{"compound": "HfZr₂Ta₂Al₂Si", "space_group": "Cmcm", "system": "(100) surface", "method": "DFT-r2SCAN", "surface energy σ [J/m^2]": 2.4}